Task: estimate the GGA-PBEsol result for zirconium niobium tin germanide (Zr₂Nb₂SnGe) (Cmcm).
Answer: transverse speed of sound in a polycrystal 2.622 km/s and elastic Debye temperature 325.7 K

Task: estimate the GGA-PBEsol result for the Mn-Ru-Al compound Mn₂RuAl₃ (P4/mmm).
Answer: transverse speed of sound in a polycrystal 3.530 km/s and elastic Debye temperature 501.3 K

Q: What does GGA-PBEsol give for the Hf-Mn-Fe-Al compound HfMnFe₆Al₄ (C2/m)?
A: The transverse speed of sound in a polycrystal is 3.708 km/s and the elastic Debye temperature is 537.4 K.

Task: estimate the r²SCAN result for MgTaCu2 (Pmmm).
Answer: transverse speed of sound in a polycrystal 2.353 km/s and elastic Debye temperature 318.6 K